Computed values

When a surface O atom (bonded to H and Si, and to Ga of the adsorbate; level with the adsorbate-free surface's top heavy atom) beside the adsorbed product of the step O-GaEt2* → O-Ga(CH2CH2)* + C2H6 (earlier: GaEt3 binds at O-H and loses Et as C2H6) on α-cristobalite SiO₂(101) with 4.9 Q³ silanols/nm² (coverage = 0.61/nm2) is calculated with r2SCAN ΔSCF on r2SCAN+rVV10 geometries (remark: its lab check passed, but had no case like this; the product may have lower forms), the O 1s binding energy (referenced to the vacuum level of the adsorbate-free surface, calibrated to one measured line) is 539.69 eV, the binding energy offset of the oxygen 1s photoemission peak from the substrate's own peak is 1.71 eV, the initial-state term of ΔE_B(O 1s) relative to the substrate line is 1.58 eV and the O 1s final-state shift vs. the substrate line is 0.13 eV.

When a surface O atom (bonded to H and Hf, and to Mo of the adsorbate; accepting an H bond from O; 0.1 Å above the adsorbate-free surface's top heavy atom) beside intact adsorbed Mo(NtBu)2(NMe2)2 on hydroxylated m-HfO₂(-111) with terminal and bridging OH coverages of 2.3 and 2.3 nm⁻² (coverage = 0.57/nm2) is calculated with r2SCAN ΔSCF on r2SCAN+rVV10 geometries (remark: its lab check passed, but had no case like this), the O 1s binding energy (referenced to the vacuum level of the adsorbate-free surface, calibrated to one measured line) is 536.36 eV, the binding energy offset of the oxygen 1s photoemission peak from the substrate's own peak is 1.15 eV, the initial-state term of ΔE_B(O 1s) relative to the substrate line is 0.31 eV and the O 1s final-state shift vs. the substrate line is 0.84 eV.